Calculated properties

r2SCAN+rVV10 gives rhombohedral CoSb₁₆Si₁₅Te₄₈ [R3, rhombohedral] (remark: the magnetic order is undecided) a magnetic moment of 0.00 μB per atom. r2SCAN+rVV10 gives monoclinic LaSc₃Te₆ [P2₁/c, monoclinic] a magnetic moment of 0.00 μB per atom.